Simulation summary

* atomic H adsorbed on Al/Rh-terminated RhAl(110) precovered with 4.0 Al(CH$_3$) per nm², A = 1.01 nm²: rev-vdW-DF2 minimum adsorbate–surface H–Rh distance 1.87 Å, minimum adsorbate–surface H–Al distance 1.97 Å